First-principles data

PBEsol+DMFT gives Ge replacing Nb in cubic perovskite BaNbO3 (Pm-3m) (1 in 8) a highest long-lived on-site d-electron moment in the paramagnetic (PM) phase of 0.259 μ_B and a largest instantaneous d-shell magnetic moment of 1.502 μ_B.

PBEsol+DMFT gives a neutral missing Ni atom in Li2NiO6I (R3) (40-atom cell) a highest long-lived on-site d-electron moment in the paramagnetic (PM) phase of 0.000 μ_B and a largest instantaneous d-shell magnetic moment of 1.206 μ_B.

PBEsol+DMFT gives a (100)-oriented surface of Ba2MnB2O6 (C2/m) (12.5 Å film) (remark: not the ground state) a highest long-lived on-site d-electron moment in the paramagnetic (PM) phase of 4.861 μ_B and a largest instantaneous d-shell magnetic moment of 4.875 μ_B.

PBEsol+DMFT predicts that calcium vanadium oxide (CaV2O5) (Cmcm) has a highest long-lived on-site d-electron moment in the paramagnetic (PM) phase of 1.015 μ_B and a largest instantaneous d-shell magnetic moment of 1.592 μ_B.

PBEsol+DMFT predicts that Ni3Pt3Al2 (Fmmm) has a highest long-lived on-site d-electron moment in the paramagnetic (PM) phase of 0.253 μ_B, a largest instantaneous d-shell magnetic moment of 1.032 μ_B and a quasiparticle mass enhancement of 1.734.

PBEsol+DMFT predicts that NaAgV2O4F4 (P2/c) has a highest long-lived on-site d-electron moment in the paramagnetic (PM) phase of 0.007 μ_B and a largest instantaneous d-shell magnetic moment of 1.439 μ_B.

PBEsol+DMFT predicts that TiFe4In (F-43m) has a highest long-lived on-site d-electron moment in the paramagnetic (PM) phase of 1.301 μ_B and a largest instantaneous d-shell magnetic moment of 2.149 μ_B.

PBEsol+DMFT predicts that manganese copper germanide (Mn3Cu4Ge2) (P-62m) has a highest long-lived on-site d-electron moment in the paramagnetic (PM) phase of 3.201 μ_B and a largest instantaneous d-shell magnetic moment of 3.417 μ_B.

PBEsol+DMFT predicts that Ti replacing Ba in barium lanthanum ruthenium oxide (Ba2LaRuO6) (R-3) (1 in 8) (remark: not the ground state) has a highest long-lived on-site d-electron moment in the paramagnetic (PM) phase of 2.477 μ_B and a largest instantaneous d-shell magnetic moment of 2.768 μ_B.

PBEsol+DMFT gives a (101)-oriented surface of alpha″-Fe8N (12.4 Å film) a highest long-lived on-site d-electron moment in the paramagnetic (PM) phase of 2.650 μ_B and a largest instantaneous d-shell magnetic moment of 2.836 μ_B.

PBEsol+DMFT predicts that CoPd3Ni3 (R3m) has a highest long-lived on-site d-electron moment in the paramagnetic (PM) phase of 1.429 μ_B, a largest instantaneous d-shell magnetic moment of 1.855 μ_B and a quasiparticle mass enhancement of 2.735.

PBEsol+DMFT predicts that a neutral Ru antisite on the Al site (8-fold site) in Ru-Fe-Al compound RuFe2Al3 (P4/mmm) (24-atom cell) has a highest long-lived on-site d-electron moment in the paramagnetic (PM) phase of 1.130 μ_B and a largest instantaneous d-shell magnetic moment of 1.993 μ_B.

PBEsol+DMFT gives W replacing Ta in Ta-Mn compound Ta3Mn (Pm-3n) (1 in 24) a highest long-lived on-site d-electron moment in the paramagnetic (PM) phase of 0.793 μ_B and a largest instantaneous d-shell magnetic moment of 2.240 μ_B.

PBEsol+DMFT gives tantalum cobalt germanide (TaCoGe) (P-43m) a highest long-lived on-site d-electron moment in the paramagnetic (PM) phase of 0.074 μ_B, a largest instantaneous d-shell magnetic moment of 1.427 μ_B and a quasiparticle mass enhancement of 1.093.

PBEsol+DMFT predicts that Ga substituting for Al in Ti2Rh2CoCuAl2 (P-4m2) (1 in 8) has a highest long-lived on-site d-electron moment in the paramagnetic (PM) phase of 0.677 μ_B and a largest instantaneous d-shell magnetic moment of 1.570 μ_B.

PBEsol+DMFT predicts that CrPd2Au6 (C2/m) (remark: not the ground state) has a highest long-lived on-site d-electron moment in the paramagnetic (PM) phase of 4.439 μ_B and a largest instantaneous d-shell magnetic moment of 4.508 μ_B.

PBEsol+DMFT gives a neutral missing Ni atom in cobalt iron nickel oxide (CoFeNiO4) (Imma) (28-atom cell) a highest long-lived on-site d-electron moment in the paramagnetic (PM) phase of 4.660 μ_B and a largest instantaneous d-shell magnetic moment of 4.696 μ_B.

PBEsol+DMFT predicts that a (001)-oriented surface of Ir-Co compound IrCo (Pnma) (10.3 Å film) has a highest long-lived on-site d-electron moment in the paramagnetic (PM) phase of 1.451 μ_B, a largest instantaneous d-shell magnetic moment of 1.845 μ_B and a quasiparticle mass enhancement of 2.414.

PBEsol+DMFT predicts that Ru3Co4Ge2Si2 (P3m1) has a highest long-lived on-site d-electron moment in the paramagnetic (PM) phase of 1.059 μ_B and a largest instantaneous d-shell magnetic moment of 1.700 μ_B.

PBEsol+DMFT predicts that a neutral missing Cr atom in Cr-Au compound CrAu5 (Cmmm) (24-atom cell) has a highest long-lived on-site d-electron moment in the paramagnetic (PM) phase of 4.433 μ_B and a largest instantaneous d-shell magnetic moment of 4.502 μ_B.

PBEsol+DMFT gives the Ni-Ag-Al compound Ni3AgAl4 (R3m) a highest long-lived on-site d-electron moment in the paramagnetic (PM) phase of 0.414 μ_B, a largest instantaneous d-shell magnetic moment of 1.030 μ_B and a quasiparticle mass enhancement of 2.244.

PBEsol+DMFT gives the (001) surface of MgFeF4 (C2/c) (3.6 Å film) a highest long-lived on-site d-electron moment in the paramagnetic (PM) phase of 3.924 μ_B and a largest instantaneous d-shell magnetic moment of 3.933 μ_B.

PBEsol+DMFT predicts that strontium vanadium aluminum sulfide (SrVAlS4) (P4/nbm) has a highest long-lived on-site d-electron moment in the paramagnetic (PM) phase of 2.024 μ_B and a largest instantaneous d-shell magnetic moment of 2.301 μ_B.

PBEsol+DMFT gives NiTeO2 (R-3m) a highest long-lived on-site d-electron moment in the paramagnetic (PM) phase of 1.850 μ_B and a largest instantaneous d-shell magnetic moment of 1.893 μ_B.

PBEsol+DMFT gives the Ti-Pt compound TiPt7 (I4/mmm) a highest long-lived on-site d-electron moment in the paramagnetic (PM) phase of 0.025 μ_B, a largest instantaneous d-shell magnetic moment of 1.542 μ_B and a quasiparticle mass enhancement of 1.007.

PBEsol+DMFT predicts that a (110) slab of Mn-Pt-Al compound MnPt2Al (about 12 Å thick, with Ga for the outermost Al) has a highest long-lived on-site d-electron moment in the paramagnetic (PM) phase of 4.187 μ_B and a largest instantaneous d-shell magnetic moment of 4.253 μ_B.

PBEsol+DMFT predicts that a (001) slab of Ca-Pd-In compound CaPdIn2 (about 8 Å thick) has a highest long-lived on-site d-electron moment in the paramagnetic (PM) phase of 0.000 μ_B, a largest instantaneous d-shell magnetic moment of 0.613 μ_B and a quasiparticle mass enhancement of 1.002.

PBEsol+DMFT predicts that MnCoPtZn (F-43m) has a highest long-lived on-site d-electron moment in the paramagnetic (PM) phase of 3.664 μ_B and a largest instantaneous d-shell magnetic moment of 3.799 μ_B.

PBEsol+DMFT gives palladium tin selenide (PdSnSe2) (R-3m) a highest long-lived on-site d-electron moment in the paramagnetic (PM) phase of 0.114 μ_B, a largest instantaneous d-shell magnetic moment of 0.849 μ_B and a quasiparticle mass enhancement of 1.131.

PBEsol+DMFT predicts that Ti replacing Fe in epsilon-iron monosilicide (1 in 16) has a highest long-lived on-site d-electron moment in the paramagnetic (PM) phase of 0.355 μ_B and a largest instantaneous d-shell magnetic moment of 1.614 μ_B.

PBEsol+DMFT gives K replacing Ba in Ba2NdCu2NbO8 (P4/mmm) (1 in 4) a highest long-lived on-site d-electron moment in the paramagnetic (PM) phase of 0.428 μ_B and a largest instantaneous d-shell magnetic moment of 0.896 μ_B.

PBEsol+DMFT gives Sc4RuZn (P4/mmm) a highest long-lived on-site d-electron moment in the paramagnetic (PM) phase of 0.016 μ_B, a largest instantaneous d-shell magnetic moment of 1.436 μ_B and a quasiparticle mass enhancement of 1.010.